DFT results

compound, system, method, remark, "segregation energy at the most stable site, relative to a substitutional site in bulk Cu (negative = favorable segregation) [eV]"
Mg at the Σ3 (111)[1-10] symmetric tilt grain boundary in fcc Cu, one solute atom per 0.66 nm², RPBE, the same calculation in r2SCAN missed its lab check, 0.00